Computed values

According to r2SCAN, Mg2Cu9In in R-3m, #166 has an abs(C_Q) for In of 177 MHz and a highest nuclear quadrupole resonance frequency of indium of 29.5 MHz.

According to r²SCAN+rVV10, ordered Rb0.2K0.8Br in Immm, #71 has a V/N of 36 Å³ per atom.

According to r2SCAN, Au7Zn2Al in C2/c, #15 has a nearest-neighbour Au–Al distance of 2.61 angstrom and a nearest-neighbour Au–Zn distance of 2.64 angstrom.

At the r2SCAN level, Sc6Sn2Si in P-62m, #189 shows an electron occupation of the 3p subshell per silicon atom of 3.5 and a normalized first moment of the occupied Si 3p projected density of states about E_F of -2.68 eV.

At the r²SCAN+U level, RbCuGaF6 in C2, #5 shows a calculated band-gap energy of 2.9 eV.

At the r2SCAN level, Ba3Pd2Zn4 in C2/m, #12 shows an EFG V_zz (Pd) of 7.06 ×10²¹ V/m², an EFG asymmetry (Pd) of 0.26, an abs(C_Q) for Pd of 113 MHz and a highest nuclear quadrupole resonance frequency of palladium of 33.4 MHz.

At the r2SCAN level, CoNi15 in P4/mmm, #123 shows a B_0 of 217 GPa.

At the r²SCAN+U level, KYbFeO3 in Cmcm shows an electron effective mass m* of 13.00 m_0.

At the r2SCAN level, CsBaInF6 in Imma, #74 shows a formation energy relative to the convex hull of 55 meV atom⁻¹, an atomisation energy per atom of 4.48 eV/atom and a density ρ of 4.48 g/cc.

At the r2SCAN level, YCo2Al9 in P6/mmm shows a Bader partial charge averaged over Y sites of 1.60 e, a Bader partial charge averaged over Co sites of -5.30 e and a Bader partial charge averaged over Al sites of 1.00 e.

According to r2SCAN, Sr2Au6GaSi in R-3m, #166 has an abs(C_Q) for Ga of 21.8 MHz, a highest nuclear quadrupole resonance frequency of gallium of 10.9 MHz, an EFG V_zz (Si) of 2.14 ×10²¹ V/m² and an EFG asymmetry (Si) of 0.00.

At the r²SCAN + spin-orbit coupling level, NiSnTaO6 in P42nm, #102 shows a spin magnetization of 0.12 T.